crystal	space group	expt.	functional	heat of formation [eV per atom]
Ag2Se	Fm-3m	Ag2Se (P212121): formation enthalpy -37.67 kJ/mol, or -0.1301 eV/atom	r²SCAN	-0.1
orthorhombic Hf6VZn5	Cmmm, #65	-	r²SCAN	-0.2
hexagonal Sc3Pd2Au3	P-62m, #189	-	r²SCAN	-0.9
tetragonal CaRh2Sn	P4/mmm, #123	-	r²SCAN	-0.6
rhombohedral Rb4La3PaTe8	R-3m, #166	-	r²SCAN+rVV10	-1.6
monoclinic Y4Ni4Al	C2/m, #12	-	r²SCAN	-0.4
cubic YScFe4	F-43m, #216	-	r²SCAN	0.0
monoclinic ordered Mg0.5Zn0.5AgGa	P2_1/m, #11	-	r²SCAN	0.0
Ac2FeInO6	C2/m	-	r²SCAN+U	-2.8
orthorhombic ordered Hf0.5Ti0.5Nb7	Cmmm, #65	-	r²SCAN	0.0
Y10NiAl3	P63/mmc	-	r²SCAN	-0.3
triclinic C11H16Cl2N2OPdS	P-1, #2	-	r²SCAN+rVV10	-0.2
tetragonal ordered Sc3In0.75Al0.25	P4/mmm, #123	-	r²SCAN	-0.3
tetragonal Nb5Ge3	I4/mcm, #140	-	r²SCAN	-0.5
La5Pd6	Cmmm	-	r²SCAN	-0.8
monoclinic Ba3PtGa2	C2/c, #15	-	r²SCAN	-0.6
monoclinic CaSiO3	P2_1/c, #14	CaSiO3 (phase not stated): formation enthalpy -3.29 eV/atom (298 K)	r²SCAN	-3.2
monoclinic K2Hg3Te2	C2/m, #12	-	r²SCAN+rVV10	-0.6
triclinic C14H14N2O2S2	P-1, #2	-	r²SCAN+rVV10	-0.1
orthorhombic Sc2IrCuAl4	Amm2, #38	-	r²SCAN	-0.7
monoclinic MgFe2Cr3O8	Cm, #8	-	r²SCAN+U	-2.3
orthorhombic Sr3Pt2Au	Cmmm, #65	-	r²SCAN	-0.8
tetragonal Mg3RhIn4	I4/mmm, #139	-	r²SCAN	-0.2
tetragonal RbLiZnSe2	I-4m2, #119	-	r²SCAN	-1.3
Cs2Er2PuS6	C2/m	-	r²SCAN+rVV10	-2.1
monoclinic Ba2ZrTe4	P2_1/m, #11	-	r²SCAN+rVV10	-1.6
rhombohedral EuNi12B6	R-3m, #166	-	r²SCAN	-0.4
orthorhombic V3CrAl2	Cmmm, #65	-	r²SCAN	-0.2
cubic TiMnPtGa	F-43m, #216	-	r²SCAN	-0.6
trigonal CeB12H12	P31c, #159	-	r²SCAN	-0.3
triclinic Ca2Al(OH)6I·2H2O	P1, #1	-	r²SCAN+rVV10	-1.8
orthorhombic Mg6AuGa2	Immm, #71	-	r²SCAN	-0.2